First-principles data

1. amorphous SiO₂ surface at a coverage of 4.1 Si-CH₃ groups per nm², Al atom (bonded to 3 C, and to O of the surface) of intact adsorbed AlEt3, adsorption density 0.69 nm⁻²: r²SCAN+rVV10 (remark: one small patch, and a learned potential made the glass; at best metastable, as a reacted form is lower) shortest Al–C bond 1.98 angstrom, length of the longest aluminum–carbon bond 1.99 angstrom, distance from adsorbate Al to the bonded surface O atom 2.10 angstrom, height along the surface normal, measured from the adsorbate-free slab's topmost heavy atom 0.6 angstrom
2. clean AlN(101̄0), Al atom (in C2H6Al; bonded to 2 C, and to 2 N of the surface) of reacted AlMe3 (split into C2H6Al (on Al and N) and CH3 (on Al)), adsorption density 1.08 nm⁻²: r²SCAN+rVV10 (remark: other products may be lower) shortest Al–C bond 1.95 angstrom, length of the longest aluminum–carbon bond 2.18 angstrom, closest Al–N contact distance to the surface 1.92 angstrom, longest Al–N bond length to the surface 1.99 angstrom, height along the surface normal, measured from the adsorbate-free slab's topmost heavy atom 1.4 angstrom
3. bare (0001) β-Si₃N₄, Al atom (bonded to 3 C, and to N of the surface) of intact adsorbed AlMe3, adsorption density 0.67 nm⁻²: r²SCAN+rVV10 (remark: the surface is metastable, as it has a lower form; at best metastable, as a reacted form is lower) shortest Al–C bond 1.92 angstrom, length of the longest aluminum–carbon bond 2.19 angstrom, distance from adsorbate Al to the bonded surface N atom 1.87 angstrom, height along the surface normal, measured from the adsorbate-free slab's topmost heavy atom 1.7 angstrom
4. hydroxylated alpha-phase Al₂O₃ (0001) with 15.3 × 10¹⁴ bridging OH groups per cm², Al atom (in C2H6Al; bonded to 2 C, and to 2 O of the surface) of the adsorbed product of the step O-SiMe3* + Al2Me6 → O-Al2Me5* + SiMe4 (earlier: SiMe3(NMe2) binds at O-H and loses NMe2 as HNMe2), adsorption density 0.73 nm⁻²: r²SCAN+rVV10 (remark: the product may have lower forms) shortest Al–C bond 1.99 angstrom, length of the longest aluminum–carbon bond 2.02 angstrom, closest Al–O contact distance to the surface 1.77 angstrom, longest Al–O bond length to the surface 1.87 angstrom, height along the surface normal, measured from the adsorbate-free slab's topmost heavy atom 1.4 angstrom